DFT results

Crystal	Symmetry	System	Functional	Remark	Result
Zn2Mo3O8	P63mc	Mn substituting for Zn (6-fold site), 1 in 4	HSE06	-	total spin magnetic moment of the cell 5 Bohr magnetons; largest local spin magnetic moment μ_spin 4.375 Bohr magnetons
(110)-oriented CoFeVTi surface	F-43m	6.1 Å thick film	r²SCAN	doubtful	total magnetic moment per atom 0.09 μB per atom